Calculated properties

## K4ThSe4 (space group C2/m)
mBEEF results
remark: doubtful
hole mass (harmonic mean over directions): 1.753 m_e

## VSeS (space group Pm), spins alternating (010) planes
rev-vdW-DF2 results
net magnetic moment: 0.00 μB per atom

## Sc6IrCo (space group I4/mmm)
GGA-PBEsol results
formation energy: -0.31 eV per atom

## Ga4Al3Sb4As3 (space group Imm2)
r²SCAN results
volume: 26.4 Å³ per atom

## ScInSe2O8 (space group P-3m1)
GGA-PBEsol results
lowest optical phonon at the zone centre (negative if imaginary): -90.23 cm⁻¹
onset of strong absorption (10 per μm): 4.182 eV
reflectance at 589 nm: 11.94 %
refractive index at 589 nm: 2.056
extinction coefficient at 589 nm: 0.000
refractive index at 193 nm: 1.691

## FeCo8 (space group I4/mmm), +1.6% uniaxial strain along [100]
GGA-PBEsol results
lattice constant c: 3.429 Å
density: 9.220 g/cm³
mean distance to the nearest neighbour: 2.429 Å
shortest distance from Co to its first shell of neighbours: 2.417 Å
longest distance from Co to its first shell of neighbours: 2.541 Å
mean transverse strain: -0.476 %

## Ag3GeS4 (space group Pmn21), -2% uniaxial strain along [001]
GGA-PBEsol results
density of states within about 0.4 eV of the Fermi level: 0.575 states/eV per atom
energy relative to the unstrained cell: 1.897 meV/atom
uniaxial stress, positive in tension: -1.321 GPa

## alpha-WCl6, at 4.5 GPa
HSE06+D3 results
change in volume: -23.28 %

## BaMgTe2 (space group P4/mmm)
vdW-DF-C09 results
formation energy: -1.19 eV per atom

## Bi2Ge2O7 (space group Fd-3m), -1.2% uniaxial strain along [001]
r²SCAN results
mean electron effective mass: 0.55 electron masses

## SnSi4 (space group I-4m2), +2% biaxial strain in the (001) plane, other dimensions held
PET-MAD-S 1.6 (machine-learned potential) results
energy relative to the unstrained cell: 9.281 meV/atom
mean in-plane stress, positive in tension: 3.147 GPa

## HfW3C2N2 (space group R-3m)
r²SCAN results
formation energy: -0.16 eV per atom

## Mg3HgTi4N8 (space group P1)
PET-MAD-S 1.6 (machine-learned potential) results
formation energy: -1.25 eV per atom

## MnFe2SiGe (space group P2/m)
HSE results
remark: doubtful: it includes the strain energy of another functional's geometry
formation energy: 0.01 eV per atom

## Ir2Pd2CoNi3Si4 (space group Fmm2), C2 order
GGA-PBEsol results
density of states within about 0.4 eV of the Fermi level: 0.538 states/eV per atom
energy relative to the Fmm2 order: -0.329 meV/atom

## KVHFCl2 (space group Pmmm)
TASK results
net magnetic moment: 0.33 μB per atom

## NbFe4Co (space group F-43m)
PET-OMat-S (machine-learned potential) results
volume: 12.3 Å³ per atom

## RbLi3Al4H4 (space group Pm)
PET-OMAD-S (machine-learned potential) results
lowest optical phonon at the zone centre (negative if imaginary): -156.8 cm⁻¹

## Ti2Nb2WRu3 (space group P4/mmm)
MACE-MPA-0 (machine-learned potential) results
volume: 15.7 Å³ per atom

## La2Ni4ZnAl3 (space group P-4m2)
GGA-PBEsol results
density of states within about 0.2 eV of the Fermi level: 0.791 states/eV per atom

## HgO (space group Pm-3m)
HSE results
density of states within about 0.2 eV of the Fermi level: 0.290 states/eV per atom
mean Fermi velocity: 2.029 10⁵ m/s

## YSb2 (space group P4/nmm), on the lattice of USb2
AM05 results
calculated band gap: 0.00 eV

## SrCuSeF (space group P4/nmm)
r²SCAN results
shear modulus (Hill average): 21.07 GPa
Young's modulus (Hill average): 57.24 GPa
elastic constant C11: 131.7 GPa
elastic constant C12: 30.26 GPa
elastic constant C13: 49.98 GPa

## Ba2Sc2Sn2O (space group I4/mmm)
OFR2 results
remark: doubtful
refractive index at 589 nm: 3.036